Crystal; Space group; System; Functional; Remark; Result
tetragonal Mg₂Y; I4₁/amd; Zr_Y center, 1 in 8; r2SCAN meta-GGA; -; substitution energy E_sub 0.58 eV
monoclinic CdZn₂S₃(010) slab; Cc; 17.6 Å film; SOGGA; doubtful: it includes the strain energy of another functional's geometry; surface energy σ 0.48 J/m²
trigonal Fe₆Co₅Ni; P-3m1; -; SOGGA; -; net magnetic moment μ 2.14 μB per atom
Nb3V3CoRh; R3; -; MS0; -; "electronic density of states near the Fermi level (within about 0.4 eV) 0.950 states/eV per atom; formation energy referenced to the Pm-3 phases of Nb₆CoRh and V₆CoRh 43.00 meV atom⁻¹"
TiSn4Se10; C2/m; sheet, 2 layers; HISS; doubtful: this k-mesh is coarse for a metal; ionization potential 6.57 eV
monoclinic CaV₂O₆(001) slab; C2/c; 8.3 Å film; HSE06 hybrid DFT; -; "average nearest-neighbor distance ⟨dNN⟩ 1.742 Å; slab thickness between the outermost nuclei 7.855 Å; separation of the closest pair of atoms 1.622 Å"
CoPt₅; -; (110)-cut slab, about 8 Å thick ({100} on the underlying cubic axes), with Ir for the outermost Co; DFT (PBEsol); -; "average nearest-neighbor distance ⟨dNN⟩ 2.651 Å; out-of-plane distance between the outermost atoms 5.794 Å; distance from a substituent to the closest unsubstituted atom of the slab 2.585 Å"
Hf2ZnIn; P4/mmm; -; HISS; -; electronic density of states near the Fermi level (within about 0.2 eV) 0.657 states/eV per atom
tetragonal CaBiO₂I; I4mm; In_Ca center, 1 in 5; DFT-LDA; doubtful: the moment doesn't fit the electron count, so bands are partly filled on this k-mesh; "net spin magnetic moment per cell 0.817 Bohr magnetons; max. atomic spin moment ms 0.274 Bohr magnetons"
tetragonal CaMg₄La₅(110) slab; P4/mmm; 11.1 Å film; HISS; -; work function 3.03 eV
rhombohedral BaPdAg₂; R-3m; -; TM; -; calculated Eg 0.00 eV
TiBi2; -; (101) film, about 9 Å thick, with As for the outermost Bi; HSE06 hybrid DFT; -; electronic density of states near the Fermi level (within about 0.2 eV) 0.424 states/eV per atom